Al(N(CH3)3) adsorbed on Al-terminated γ-TiAl(110) was studied in rev-vdW-DF2, where its Bader charge on the adsorbate (net) equals -0.18 e, its ΔΦ upon adsorption (1 adsorbate per 1.37 nm²) equals -1.37 eV and its top harmonic vibrational frequency of the adsorbed species equals 3035 cm-1.